ωB97M-V/C-PCM//B3LYP-D4 with no outer waters gives the aqueous equilibrium [Pb(C3H2O4)(H2O)3] + C3H2O4²⁻ ⇌ [Pb(C3H2O4)2(H2O)]²⁻ + 2 H2O (ligand, in any protonation state: malonate) (remark: the same calculation in ωB97M-V/SMD missed its lab check) a log stability constant (log₁₀ K) at 25 °C of 15.8.